First-principles data

triclinic Mn3OF8 in P-1, #2 by r2SCAN+U → net magnetic moment μ 0.92 μB per atom
orthorhombic YbCdTiSbO7 in Imma, #74 by r2SCAN → net magnetic moment μ 0.09 μB per atom
monoclinic Tl2NiPtO6 in C2/m, #12 by r2SCAN+U → net magnetic moment μ 0.00 μB per atom
Ba2UBe2P4 in C2/m by r2SCAN → net magnetic moment μ 0.22 μB per atom
trigonal La2Y in P-3m1, #164 by r2SCAN → net magnetic moment μ 0.28 μB per atom
orthorhombic EuY2S4 in Pnma, #62 by r2SCAN → net magnetic moment μ 1.00 μB per atom
tetragonal Ti6NiRh in I4/mmm, #139 by r2SCAN → net magnetic moment μ 0.00 μB per atom
V7Ga3 in C2/m by r2SCAN → net magnetic moment μ 0.00 μB per atom
rhombohedral Y2Co7 in R-3m, #166 by r2SCAN → net magnetic moment μ 1.14 μB per atom [measured: Y2Co7 (phase not stated): saturation moment per atom = 0.822 μB]
KV2(P2O7)2 in P-1 by r2SCAN+U → net magnetic moment μ 0.14 μB per atom
orthorhombic Ba6Au2In in Immm, #71 by r2SCAN → net magnetic moment μ 0.03 μB per atom
orthorhombic Gd2NF3 in Ibam, #72 by r2SCAN → net magnetic moment μ 0.00 μB per atom
SrLaMnTaO6 in Pc by r2SCAN+U → net magnetic moment μ 0.00 μB per atom
orthorhombic HfV2Mo in Immm, #71 by r2SCAN → net magnetic moment μ 0.00 μB per atom
monoclinic lithium iron silicate in P2_1/c, #14 by r2SCAN+U → net magnetic moment μ 0.00 μB per atom
monoclinic K2Co(C2O4)2·6H2O in P2_1/c, #14 by r2SCAN+U+rVV10 → net magnetic moment μ 0.09 μB per atom
trigonal SrCaNiF6 in P-31c, #163 by r2SCAN+U → net magnetic moment μ 0.22 μB per atom
cubic Sr4NiRh3O12 in Im-3m, #229 by r2SCAN+U → net magnetic moment μ 0.40 μB per atom
orthorhombic VFe3Pt4 in Pmma, #51 by r2SCAN → net magnetic moment μ 1.10 μB per atom
monoclinic Cr(SeO3)2 in P2_1/c, #14 by r2SCAN+U → net magnetic moment μ 0.22 μB per atom
tetragonal NiRh2Pt in P4mm, #99 by r2SCAN → net magnetic moment μ 0.00 μB per atom
tetragonal CaMnNiP2 in I-4m2, #119 by r2SCAN → net magnetic moment μ 0.68 μB per atom
orthorhombic CsCuPuS3 in Cmcm, #63 by r2SCAN+rVV10 → net magnetic moment μ 0.67 μB per atom
monoclinic Li2CuCoF6 in P2_1/c, #14 by r2SCAN+U → net magnetic moment μ 0.00 μB per atom